Calculated properties

COH on Ni-terminated δ-Ni2Si(100), axes b < a < c | RPBE//rev-vdW-DF2 (remark: the same calculation in rev-vdW-DF2 missed its lab check) | formation energy (against CH4(g), H2O(g) and H2(g)) 2.76 eV